DFT results

| compound | case | theory | remark | net areal density of Mo atoms added per cycle at 300 °C [atoms/nm²] |
|---|---|---|---|---|
| molybdenum thermal ALD on the Mo(110) surface by alternating MoI4 and CH3OH pulses | doses: 10 Pa for 2 s then 100 Pa for 10 s, with 5 s purges | a mean-field microkinetic model on rev-vdW-DF2 (worse than guessing on published processes) | this model missed its lab check; by-products leave only because the model's crowding weakens their binding; unlimited, CVD-like growth from an endless supply of gas | 2.0 |